First-principles data

Crystal & Symmetry & System & Functional & Remark & Result \\
\hline
non-crystalline Al2O3 carrying 7.2 OH per nm² of surface & - & C atom (bonded to 2 H, O and C) of intact adsorbed EtOH, coverage 0.90 × 10¹⁴ cm⁻² & r²SCAN on r²SCAN+rVV10 geometries & one small patch, and a learned potential made the glass; the surface is metastable, as it has a lower form & ground-state partial charge on C from Bader analysis 0.42 e; final-state Bader charge of C, including the core-hole charge -0.60 e; screening electrons gained by the adsorbate with the core hole (Bader count, which overstates charge transfer) 0.11 \\
disilicon dinitride oxide (Si2ON2) & Cmc21 & Si-site Ce & DD-RSH-CAM & less sure for a partly filled d or f shell; the host's gap may be too wide; not checked against measurements & E(0/+) - E_VBM 1.39 eV; E_CBM - E(0/+) 6.71 eV; E(−/0) - E_VBM 4.38 eV; E_CBM - E(−/0) 3.72 eV \\
N(CH3)2 adlayer on the Si/Ti-terminated C54-TiSi2(131) surface (a < b < c) & - & lateral cell area: 1.11 nm² & rev-vdW-DF2 & not checked against measurements; a forced packing, past saturation & coverage-dependent average formation energy per adsorbate, θ = 6.3 nm⁻², relative to CH4, NH3 and H2 in the gas phase 1.65 eV \\
amorphous SiO2 with 4.1 OH per nm² & - & reaction O-H* + Ru(acac)2(CO)2 → O-Ru(acac)(CO)2* + Hacac (Ru(acac)2(CO)2 = bis(acetylacetonato)dicarbonylruthenium) at a full inhibitor layer of (dimethylamino)trimethylsilane (bound by SiMe3(NMe2) + H* → SiC3H9* + C2H7N; 2.8 per nm²), less one molecule per cell,, 1.45 nm² cell & r²SCAN+rVV10 & one patch of a glass that a learned potential made; the slab has a lower form & qB(reacting H, TS) from Bader charge analysis 0.66 e; qB(reacting Ru, TS) from Bader charge analysis 1.43 e \\
the reaction CHNC* + O* → CNC* + OH* on Co(0001) & - & - & rev-vdW-DF2 & - & C-H bond length in the transition state (breaking bond) 1.46 Å; H–O distance in the transition state, forming bond 1.26 Å; magnitude of the imaginary frequency at the transition state in the rigid-slab approximation 1636 cm-1; net atomic Bader charges summed over the adsorbate in the transition state -1.69 e; ZPE difference between transition state and initial state -0.15 eV \\
InGaZnO4 & P2/m & P on O's site, with its cations ordered, on the O site with 3 In + 1 Zn neighbours at a mean 2.12 Å, net spin 0 μB at charge +7 and 1 μB at charge +6, in a metastable form at charge +6 & HISS & it has rearranged away from the named sites; one charge is never the lowest (negative U); an unsure charge correction; this method missed its lab check & E(6+/7+) - E_VBM 2.36 eV; E_CBM - E(6+/7+) 1.69 eV \\
normal In-O bond near the interface of a-SiO2 on a-InGaZnO4 & - & 1.8 Å into the amorphous InGaZnO4 from interface 1, total charge 0, reaction: among the atoms of In-O + HF, a step that breaks In-O, In-O, Zn-O, Zn-F, Zn-O and O-H and forms In-O, In-F, Zn-O, Zn-O and O-H & r²SCAN & one path at one site in one model; a more direct path may be much lower; may include a change elsewhere in the stack; not checked against measurements & TS energy referenced to the separated reactants, neutral site and gas-phase HF 0.74 eV \\
wolfram (W) & Im-3m & free-standing 0.48 nm thick (100) film, 3 monolayers & r²SCAN & this method missed its lab check on elements' work functions; magnetic here, unlike the bulk, perhaps spuriously & WF 4.07 eV \\
amorphous In-Ga-Zn-O (In:Ga:Zn = 2:1:1) & - & O atom (bonded to 1 In, 1 Ga and 2 Zn at 1.91 to 2.16 Å), quenched structure 3, no defects & r²SCAN & such values missed their lab check; a learned potential made the glass & oxygen-17 quadrupolar coupling C_Q -3.04 MHz; quadrupolar asymmetry 0.02 \\
non-crystalline HfO2 with 6.7 surface OH groups per square nanometer & - & (cyclopentadienyl)tris(dimethylamido)hafnium adsorbed on a full inhibitor layer of acetic acid (bound by AcOH + OH* → C2H3O2* + H2O; 6.7 per nm²), slab cell with a surface area of 1.19 nm² & HSE06-D3(BJ)//r²SCAN+rVV10 & not checked against measurements; one patch of a glass that a learned potential made & molecular adsorption energy (negative if bound) -0.93 eV \\
elemental silicon (Si) & - & defect pair of a B substitutional and a Fe interstitial defect, global-minimum configuration found for each charge state & HSE & - & ΔEf (q = +1, EF = E_VBM) at a hydrostatic volume change ΔV/V0 = -1.5% -89 meV; ΔEf (q = +1, EF = E_VBM) at a hydrostatic volume change ΔV/V0 = +1.5% 85 meV; formation energy at -1% strain under [110] uniaxial stress relative to the unstrained crystal, charge state +1, energetically most favourable orientation, Fermi level at the valence band maximum 23 meV; formation energy at +1% strain under [110] uniaxial stress relative to the unstrained crystal, charge state +1, energetically most favourable orientation, Fermi level at the valence band maximum 61 meV \\
bare monoclinic ZrO2(-111) & - & surface Zr atom (bonded to 6 O and H; 1.3 Å below the adsorbate-free surface's top heavy atom) beside intact adsorbed HfCp(NMe2)3, coverage 0.75 per nm² & r²SCAN on r²SCAN+rVV10 geometries & less sure, as electrons probably drifted into a level that the hole pulls down & final-state Bader charge of Zr, including the core-hole charge 2.61 e \\
LiCo6Ge6 & P6/mmm & r2SCAN structure & r²SCAN + Boltzmann transport with a constant mean free path & not checked against measurements & orbital contribution to the transverse MR ratio (3-axis avg., B·λ = 100 T·nm) 2.4 %; orbital contribution to the transverse MR ratio (3-axis avg., B·λ = 1000 T·nm) 44 %; longitudinal orbital MR (three-axis average, field × mean free path = 100 T nm) 1.5 %; longitudinal orbital MR (three-axis average, field × mean free path = 1000 T nm) 26 % \\
wurtzite ZnO & P63mc & As on O's site, charge 0, spin 1/2, about Cs symmetry, nucleus: Zn with 3 O at 1.95 to 1.97 Å and 1 As at 2.33 Å, 2.33 Å from the atom with the most spin & DD-PBE0 on HSE06 geometries & - & ⁶⁷Zn quadrupolar coupling constant CQ 11.9 MHz; Voronoi atomic spin population ρ 0.044 electrons \\
amorphous-phase Ga2O3 & - & Ga atom (neighbours O at 1.84, 1.89, 1.90 and 1.90 Å; nearest metal Ga at 3.18 Å; 4.49 Å from the defect) at an O vacancy (charge +1; the missing O was bonded to 4 Ga; nearest metals Ga at 1.8 Å, Ga at 2.2 Å, Ga at 2.2 Å, Ga at 2.3 Å and Ga at 3.4 Å) & r²SCAN & a learned potential made the glass; this form is never the stable one in HSE06 & integrated s spin density within the atom's PAW sphere 0.002 electrons; on-site p spin magnetisation within the PAW radius 0.001 electrons; d contribution to the atomic spin moment inside the PAW sphere 0.001 electrons \\
the gas-phase reaction H2O + SiCl(OSiH3)3 → HCl + Si(OH)(OSiH3)3 & - & second reactant: a molecular model of a chloride; surface modeled: silica & ωB97M-V//ωB97X-D3(BJ) & not checked against measurements & activation enthalpy ΔH‡ at 298 K for the singlet pathway from isolated reactants 63.4 kJ/mol \\